First-principles data

Compound & Symmetry & Functional & Remark & Formation energy from the elements [eV/atom] \\
\hline
orthorhombic C1 Si6 Sn3 & Imm2 & r2SCAN & - & 0.37 \\
Nb3Mo5 & P4mm & PET-MAD-S 1.6 (machine-learned potential) & - & -0.06 \\
orthorhombic Ge3 Ru1 Si1 W1 & Amm2 & optB86b-vdW & - & 0.01 \\
MgLaNO & Pmc21 & BEEF-vdW & - & -1.96 \\
LaCo2Ga2 & I4/mmm & WC & doubtful: it includes the strain energy of another functional's geometry & -0.40 \\
triclinic Cu4 S1 Se3 Sn2 Te2 & P1 & r2SCAN & - & -0.28 \\
monoclinic F1 O4 Ru1 Sr1 & C2/m & r2SCAN & - & -1.83 \\
monoclinic Ge1 Mg3 S8 Zn3 & C2/m & r2SCAN & - & -1.01 \\
hexagonal Al1 Ca1 Cu1 & P$\bar{6}$2m & PET-MAD-S 1.6 (machine-learned potential) & - & -0.26 \\
rhombohedral Cd2 Ga2 O5 & R3m & SCAN & doubtful: it includes the strain energy of another functional's geometry & -1.56 \\
tetragonal Ag1 In1 Y6 Zn4 & I4/mmm & r2SCAN+SOC & - & -0.44 \\
tetragonal B1 Cu2 In1 S4 & I$\bar{4}$ & HSE06 & - & -0.53 \\
rhombohedral Au3 Rb1 Si1 & R3m & PBEsol & - & -0.20 \\
cubic As4 Hf3 & I$\bar{4}$3d & LDA & doubtful: it includes the strain energy of another functional's geometry & -0.86 \\
rhombohedral Mo3 Pd2 V3 & R32 & HSE06 & - & -0.03 \\
orthorhombic Hf1 Ni4 Sc1 Si4 & Cmmm & PBEsol & - & -0.85 \\
trigonal Ge1 S2 Se4 Sn2 & P3m1 & PET-OMAD-S+D3(BJ) (machine-learned potential) & doubtful: it relaxed to a cell whose proportions differ from the given one's by over 8% & -0.35 \\
monoclinic Mo2 Re1 S4 Se1 Te1 & Cm & rVV10 & - & -0.58 \\
tetragonal Al1 Mo1 N2 Ta2 & P4/nmm & PET-MAD-S 1.6 (machine-learned potential) & - & -0.78 \\
tetragonal Al3 Ga1 In4 P8 & I$\bar{4}$m2 & HSE06 & doubtful: it includes the strain energy of another functional's geometry & -0.49 \\
AuNi5Sn2 & I4/mmm & SevenNet-l3i5 (machine-learned potential) & - & -0.12 \\
monoclinic Al1 As1 In3 Sb3 & Pm & r2SCAN & - & -0.27 \\
SrAu4Sb & F-43m & r2SCAN & - & -0.42 \\
Sr2La2O2S3 & C2/m & PBEsol & - & -2.60 \\
La2NiGa & Amm2 & PBEsol & - & -0.40 \\
trigonal Hf1 O1 Zr1 & P3m1 & SCAN+rVV10 & - & -1.97 \\
orthorhombic Ag1 Sc1 Sr1 Te3 & Cmcm & MS0 & - & -1.20 \\
monoclinic S1 Se1 Te2 Zr2 & Pm & r2SCAN+rVV10 & - & -1.39 \\
CoPt2Ni & P2/m & LDA & - & 0.00 \\
hexagonal B1 Pd2 & P6$_3$/mmc & PET-OMat-S (machine-learned potential) & - & -0.14 \\
Ag2PAsO6 & P-1 & PBEsol & - & -1.09 \\
BaCdPH & P63mc & LDA+SOC & doubtful: it includes the strain energy of another functional's geometry & -0.69 \\